At the r²SCAN+rVV10 level, Na2CaCeBr8 [P2/m, no. 10] shows an enthalpy of formation of -1.87 eV per atom. At the r²SCAN level, MgZrPdAg [F-43m, no. 216] shows an enthalpy of formation of -0.39 eV per atom.